Sn2GeSi in P3m1, neutral Sn vacancy (next to 1 Ge and 3 Sn), 32-atom cell, from the pure elements; TPSS (remark: doubtful: it includes the strain energy of another functional's geometry); energy of formation: 0.37 eV
monoclinic ZrTiS₄ (zirconium titanium sulfide) in P2₁/m, neutral vacant Zr site (VZr), 24-atom cell, from the pure elements; LDA (remark: doubtful: it includes the strain energy of another functional's geometry); energy of formation: 6.69 eV
pyrophanite (MnTiO3) in R-3, neutral Mn vacancy, 40-atom cell, from the pure elements; GGA-PBEsol (remark: doubtful); energy of formation: 1.72 eV
tetragonal LaFeSi (lanthanum iron silicide) in P4/nmm, neutral La antisite on the Fe site (LaFe), 24-atom cell, from the pure elements; GGA-PBEsol; energy of formation: 3.60 eV
scheelite-type hafnium germanate, neutral Hf antisite on the Ge site (HfGe), 24-atom cell, from the pure elements; MACE-MPA-0 (machine-learned potential); energy of formation: -5.03 eV
Al2SeS in R3m, neutral Al-on-S antisite, 28-atom cell, from the pure elements; PBE+D3(BJ); energy of formation: 4.59 eV
orthorhombic intermetallic TiNiAl₄ in Amm2, neutral C in an interstitial position (Cᵢ), 36-atom cell, from the pure elements; GGA-PBEsol; energy of formation: 0.50 eV
SrCa3Hg2Sn2 in P-4m2, neutral Ca-on-Hg antisite, 32-atom cell, from the pure elements; GGA-PBE; energy of formation: 0.89 eV
Nb3S4 in P63/m, neutral Nb interstitial, 28-atom cell, Nb-rich; PET-MAD-S 1.6 (machine-learned potential); energy of formation: 2.25 eV
Mg3GaAlO6 in R3m, neutral Ga vacancy, 44-atom cell, from the pure elements; GGA-PBE; energy of formation: 8.30 eV
Ga2AlBSb4 in R3m, neutral Sb interstitial, 32-atom cell, from the pure elements; LDA (remark: doubtful: it includes the strain energy of another functional's geometry); energy of formation: 2.64 eV
trigonal C5 Si3 Ti2 in P3m1, neutral Li in an interstitial position (Liᵢ), 30-atom cell, from the pure elements; r²SCAN (remark: doubtful: the cells may differ in a second way, such as a distortion that only some of them made, so their differences needn't come from the stated change); energy of formation: 1.19 eV
monoclinic Ge5 Si4 Sn1 in Cm, neutral vacant Ge site (VGe) (site 2 of 5), 30-atom cell, from the pure elements; vdW-DF2 (remark: doubtful: it includes the strain energy of another functional's geometry); energy of formation: 0.91 eV
rhombohedral In₃GaO₆ (indium gallium oxide) in R3, neutral vacant In site (VIn) (site 1 of 3), 40-atom cell, from the pure elements; PBEsol+D3 (remark: doubtful: it includes the strain energy of another functional's geometry); energy of formation: 8.62 eV
Zn3S2Se in R3m, neutral S-on-Se antisite, 24-atom cell, from the pure elements; MACE-MPA-0 (machine-learned potential); energy of formation: -0.24 eV
rhombohedral CdInAlO₄ (cadmium indium aluminum oxide) in R3m, neutral vacant In site (VIn), 28-atom cell, from the pure elements; SevenNet-l3i5 (machine-learned potential); energy of formation: 7.84 eV
trigonal Sc₂InN₃ (scandium indium nitride) in P3̄m1, neutral vacant N site (VN) (site 4 of 4), 36-atom cell, from the pure elements; GGA-PBE; energy of formation: 1.20 eV
trigonal IrPtO₄ (iridium platinum oxide) in P3̄m1, neutral vacant O site (VO) (next to 3 Ir), 24-atom cell, from the pure elements; GGA-PBE (remark: doubtful: it includes the strain energy of another functional's geometry); energy of formation: 2.52 eV
L11 PtCu in R3̄m, neutral vacant Pt site (VPt), 32-atom cell, Pt-rich; WC (remark: doubtful: it includes the strain energy of another functional's geometry); energy of formation: 2.43 eV
monoclinic Hf₃Zr₂N₅ (hafnium zirconium nitride) in C2/m, neutral vacant N site (VN) (next to 3 Hf and 3 Zr), 30-atom cell, from the pure elements; PET-OMAD-S (machine-learned potential); energy of formation: 3.33 eV
orthorhombic Ge1 Pd1 Pt1 Si1 in Pmn2₁, neutral N in an interstitial position (Nᵢ), 32-atom cell, from the pure elements; PET-OMAD-S (machine-learned potential); energy of formation: 1.85 eV
rhombohedral germanium(II) selenide, neutral vacant Se site (VSe), 32-atom cell, Ge-rich; LDA (remark: doubtful: it includes the strain energy of another functional's geometry); energy of formation: 1.90 eV
orthorhombic Mg₃ZnO₄ (magnesium zinc oxide) in Pmmm, neutral vacant Mg site (VMg) (site 1 of 2), 32-atom cell, from the pure elements; MACE-MPA-0 (machine-learned potential); energy of formation: 5.99 eV
monoclinic Mo4 Se7 Te1 in Pm, neutral vacant Mo site (VMo) (site 2 of 4), 24-atom cell, from the pure elements; PBE+D3(BJ); energy of formation: 4.64 eV